| Crystal | System | Theory | Result |
|---|---|---|---|
| gaseous Hf(OMe)4(thf) | thf: tetrahydrofuran | PBE0-D3(BJ) | electric dipole moment 2.44 D; HOMO energy, E_HOMO -7.14 eV; calculated E_LUMO − E_HOMO 6.86 eV; ZPVE 746.5 kJ mol⁻¹; entropy at 298 K and standard pressure 661 J/(mol K); harmonic ν̃ of the most intense IR band 1217 1/cm |
| isolated system of one neutral titanium atom and one neutral manganese atom | lowest-lying state found, taken as positive with the positive pole at Mn | scalar-relativistic r²SCAN | μ(R = 1.1 Å) -2.34 D; μ(R = 1.2 Å) -2.26 D; μ(R = 1.3 Å) -2.03 D; μ(R = 1.4 Å) -1.80 D; μ(R = 1.5 Å) -1.68 D; μ(R = 1.6 Å) -0.94 D |
| an isolated pair of neutral Ga and Br atoms | lowest electronic state found, positive if the Br end is positive | scalar-relativistic r²SCAN | μ(R = 1.2 Å) 2.84 D; μ(R = 1.3 Å) 2.85 D; μ(R = 1.4 Å) 2.74 D; μ(R = 1.5 Å) 2.52 D; μ(R = 1.6 Å) 2.19 D; μ(R = 1.8 Å) 1.26 D |
| gaseous Rh(C6H8)(C5H4Me) (C6H8 has SMILES C1=CCCC=C1) | from the crystal with space group P21/c, 4 formula units per primitive cell, hypothetical packing copied from the Ir analogue | rev-vdW-DF2 | dipole moment μ 0.47 D; average Rh-C bond distance 2.186 Å |